Simulation summary

PET-OMAD-S (machine-learned potential) predicts that Ga4In3N7 in R3m has an atomic volume of 13.1 Å³/atom.

PBEsol gives Bi3SbV4O16 in P2 (-1.6% biaxial strain in the (100) plane) an atomic volume of 12.8 Å³/atom.

rVV10 predicts that C2H6N4Se2 in P2_1/c (+1.5% biaxial strain in the (001) plane) has an atomic volume of 11.5 Å³/atom.

r2SCAN gives TaSbRh6 in P4/mmm (-1.2% uniaxial strain along [110]) an atomic volume of 14.7 Å³/atom.